Computed values

As₄P₃Br₃ (Cm, No. 8), free-standing 2D crystal, 1L
functional: HSE06@PBE
remark: doubtful
ionization energy: 5.66 eV

Ga₂PSb, (11-20) slab, parent-cubic {110} orientation, thickness of about 8 Å, with replacement of the outermost antimony by bismuth
functional: HSE06
ionization energy: 4.91 eV